Calculated properties

We ran derived from first-order quasi-harmonic phonons in HSE06 (with r2SCAN's k-mesh correction) on triclinic Si$_3$PON$_5$ (P1) and found that its thermoelastic relaxation strength at 300 K by HSE06 is 0.19 parts per thousand.
When monoclinic Sc$_3$HfSi$_4$O$_{13}$N (C2/m) is calculated with derived from first-order quasi-harmonic phonons in HSE06 (with r2SCAN's k-mesh correction), the thermoelastic relaxation strength at 300 K by HSE06 is 1.47 parts per thousand.